DFT results

compound  case  method  remark  electric quadrupole interaction constant C_Q(⁶⁷Zn) [MHz]  asymmetry η_Q of the quadrupole coupling tensor
reduced-density amorphous InGaZnO4 (ρ = 5.24 g cm⁻³)  Zn atom (bonded to 4 O; 2.54 Å from the defect) at interstitial H (charge -1; as a hydroxyl; nearest metals Zn at 2.4 Å, Zn at 2.5 Å, Zn at 2.6 Å, In at 3.1 Å and Ga at 3.3 Å)  r²SCAN  such values missed their lab check; a learned potential made the glass; metals trap two of the electrons, and in HSE06 such forms are almost never as stable as charge +1; includes a lasting rearrangement of the glass  30.2  0.71